The etch step (*O)3SiF + HF(g) + H2O(g) → (*O)2SiF2 + *OH + H2O(g) (HF breaking the Si-O back bond, with H2O as the proton's relay) on α-quartz SiO2(10-10) with 7.6 vicinal silanols per nm² (1.31 nm² cell) was studied in transition-state theory on ωB97M-V//r2SCAN+rVV10 (remark: r2SCAN+rVV10 missed its lab check on barriers; a higher saddle may lie on the way; a lower path may exist; the reference surface relaxed to a lower form), where its log10 of the unimolecular rate constant in s⁻¹ at 25 °C, adsorbed state to transition state equals -16.3, its log10 of the unimolecular rate constant in s⁻¹ at 250 °C, adsorbed state to transition state equals -4.5 and its log10 of the unimolecular rate constant in s⁻¹ at 600 °C, adsorbed state to transition state equals 1.7.
Within transition-state theory on rev-vdW-DF2//r2SCAN+rVV10, the reaction Cl* + H* → HCl(g) (recombinative desorption; both atoms leave one Si atom) with both atoms from the first of two neighbouring top atoms that aren't dimerised (SiH-Cl and SiH-H) on otherwise H-covered Si(001)-2×1 under −1.5% in-plane strain (2.29 nm² cell) (remark: r2SCAN+rVV10 missed its lab check on barriers) is found to have a log₁₀ of the first-order rate constant for barrier crossing at 400 °C, in s⁻¹ of -3.4, a log₁₀ of the first-order rate constant for barrier crossing at 600 °C, in s⁻¹ of 0.6, a log₁₀ of the first-order rate constant for barrier crossing at 800 °C, in s⁻¹ of 3.1 and a log₁₀ of the first-order rate constant for barrier crossing at 1000 °C, in s⁻¹ of 4.8.
Within transition-state theory on HSE06-D3(BJ)//r2SCAN+rVV10, the reaction NH3(g) → NH2* + H* (dissociative adsorption) at neighbouring atoms of two dimers in one row (bare Ge and bare Ge) on clean Si(001)-2×1 (2.36 nm² cell) (remark: r2SCAN+rVV10 missed its lab check on barriers; a state with two lone dangling bonds may have a lower, spin-polarized form; the adsorbed state is at another site) is found to have a log10 of the rate coefficient in s⁻¹ for crossing the barrier out of the adsorbed state at 400 °C of 0.4, a log10 of the rate coefficient in s⁻¹ for crossing the barrier out of the adsorbed state at 600 °C of 3.2, a log10 of the rate coefficient in s⁻¹ for crossing the barrier out of the adsorbed state at 800 °C of 5.0 and a log10 of the rate coefficient in s⁻¹ for crossing the barrier out of the adsorbed state at 1000 °C of 6.2.